Calculated properties

Q: What does HSE06 give for the (110) MgZrZn<sub>2</sub> surface (space group Fm-3m) (16.1 Å film) (remark: doubtful: it includes the strain energy of another functional's geometry)?
A: The γ<sub>surf</sub> is 1.22 J m-2.

Q: What does HSE06 give for the (100) LaRhPdGa<sub>2</sub> surface (space group P4/nmm) (8.7 Å film) (remark: doubtful: it includes the strain energy of another functional's geometry)?
A: The γ<sub>surf</sub> is 1.31 J m-2.

Task: estimate the PBEsol result for the (101) surface of Ti5Ga3 (space group I4/mcm) (4.4 Å film).
Answer: γ<sub>surf</sub> 1.96 J m-2

Task: estimate the PET-OMat-S (machine-learned potential) result for the (11-20) face of platinum monoboride (PtB) (space group P-3m1) (4.6 Å film).
Answer: γ<sub>surf</sub> 1.64 J m-2

Q: What does r²SCAN give for the (101) Rh<sub>5</sub>Cu surface (space group P4/mmm) (7.8 Å film)?
A: The γ<sub>surf</sub> is 2.44 J m-2.

Q: What does PET-OMat-S (machine-learned potential) give for the (100) surface of Nb2S (space group C2/m) (6.8 Å film)?
A: The γ<sub>surf</sub> is 0.95 J m-2.

Q: What does r²SCAN give for the (10-10) WCo<sub>5</sub> surface (space group P-62m) (11.3 Å film) (remark: doubtful)?
A: The γ<sub>surf</sub> is 2.69 J m-2.

Task: estimate the SevenNet-0 (machine-learned potential) result for the (100) Ti<sub>5</sub>In<sub>2</sub>Sn surface (space group I4/mmm) (8.3 Å film).
Answer: γ<sub>surf</sub> 1.34 J m-2

Q: What does PBEsol give for the (100) surface of RhCoP (space group P4/nmm) (8.7 Å film)?
A: The γ<sub>surf</sub> is 2.33 J m-2.

Task: estimate the LDA result for the (100) Ba<sub>2</sub>IrO<sub>3</sub> surface (space group Immm) (7.7 Å film) (remark: doubtful: it includes the strain energy of another functional's geometry).
Answer: γ<sub>surf</sub> 1.51 J m-2

Task: estimate the PBEsol result for the (100) CoNi<sub>3</sub> surface (space group Imm2) (3.7 Å film).
Answer: γ<sub>surf</sub> 2.77 J m-2

Task: estimate the MACE-MPA-0 (machine-learned potential) result for the (111) Ta<sub>2</sub>Co<sub>6</sub>B surface (space group Fm-3m) (8.5 Å film).
Answer: γ<sub>surf</sub> 2.42 J m-2